DFT results

formula & symmetry & case & functional & result & expt. \\
\hline
tetragonal Cu$_{2}$PdFe & I$\bar{4}$m2, #119 & - & EAM (force field) & elastic constant C44 66.12 GPa; Poisson's ratio (Hill average) 0.383; longitudinal speed of sound in a polycrystal 4.355 km/s; transverse speed of sound in a polycrystal 1.895 km/s; elastic Debye temperature 272.9 K & - \\
Ag3TeO3F3 & R3 & - & PBEsol & elastic constant C44 9.29 GPa; Poisson's ratio (Hill average) 0.424; longitudinal speed of sound in a polycrystal 2.980 km/s; transverse speed of sound in a polycrystal 1.080 km/s; elastic Debye temperature 150.8 K & - \\
tetragonal PtLaGe$_{2}$Si & I4mm, #107 & - & PET-OMat-S (machine-learned potential) & elastic constant C44 49.52 GPa; Poisson's ratio (Hill average) 0.311; longitudinal speed of sound in a polycrystal 4.373 km/s; transverse speed of sound in a polycrystal 2.289 km/s; elastic Debye temperature 281.7 K & - \\
tetragonal Cu$_{2}$Pt$_{5}$Zr & I4/mmm, #139 & - & EAM (force field) & elastic constant C44 54.41 GPa; Poisson's ratio (Hill average) 0.409; longitudinal speed of sound in a polycrystal 3.692 km/s; transverse speed of sound in a polycrystal 1.450 km/s; elastic Debye temperature 198.9 K & - \\
rhombohedral HgS & R3m, #160 & - & Stillinger-Weber (force field) & elastic constant C44 21.88 GPa; Poisson's ratio (Hill average) 0.342; longitudinal speed of sound in a polycrystal 3.623 km/s; transverse speed of sound in a polycrystal 1.775 km/s; elastic Debye temperature 202.7 K & HgS (cinnabar, P3121): longitudinal speed of sound 2.4 km/s, transverse speed of sound 1.27 km/s; HgS (phase not stated): Debye temperature 152 K (calorimetric, extrapolated to 0 K) \\
rhombohedral ordered Mg$_{0.4}$Zn$_{0.6}$S$_{0.8}$Te$_{0.2}$ & R3m, #160 & - & PET-OMAD-S (machine-learned potential) & elastic constant C44 14.79 GPa; Poisson's ratio (Hill average) 0.340; longitudinal speed of sound in a polycrystal 4.822 km/s; transverse speed of sound in a polycrystal 2.376 km/s; elastic Debye temperature 282.5 K & - \\
rhombohedral Sn$_{6}$AgCo & R$\bar{3}$, #148 & - & PET-OMat-S (machine-learned potential) & elastic constant C44 21.19 GPa; Poisson's ratio (Hill average) 0.363; longitudinal speed of sound in a polycrystal 3.079 km/s; transverse speed of sound in a polycrystal 1.428 km/s; elastic Debye temperature 164.3 K & - \\
tetragonal IrV$_{7}$ & I4/mmm, #139 & - & PET-OMat-S (machine-learned potential) & elastic constant C44 52.09 GPa; Poisson's ratio (Hill average) 0.353; longitudinal speed of sound in a polycrystal 5.869 km/s; transverse speed of sound in a polycrystal 2.799 km/s; elastic Debye temperature 394.1 K & - \\
rhombohedral BiTi$_{2}$As & R$\bar{3}$m, #166 & - & PET-MAD-S 1.6 (machine-learned potential) & elastic constant C44 56.14 GPa; Poisson's ratio (Hill average) 0.287; longitudinal speed of sound in a polycrystal 4.357 km/s; transverse speed of sound in a polycrystal 2.382 km/s; elastic Debye temperature 290.8 K & - \\
tetragonal Sc$_{2}$SrS$_{4}$ & I422, #97 & in the SrAl$_{2}$S$_{4}$ lattice & r2SCAN & elastic constant C44 -24.85 GPa & - \\
TiZnGa2 & P4/mmm & - & SevenNet-l3i5 (machine-learned potential) & elastic constant C44 30.27 GPa; Poisson's ratio (Hill average) 0.360; longitudinal speed of sound in a polycrystal 4.577 km/s; transverse speed of sound in a polycrystal 2.138 km/s; elastic Debye temperature 288.3 K & - \\
cubic Ir$_{3}$Hf & Pm$\bar{3}$m, #221 & - & HSE06 & elastic constant C44 241.2 GPa; Poisson's ratio (Hill average) 0.241; longitudinal speed of sound in a polycrystal 5.234 km/s; transverse speed of sound in a polycrystal 3.057 km/s; elastic Debye temperature 407.6 K & - \\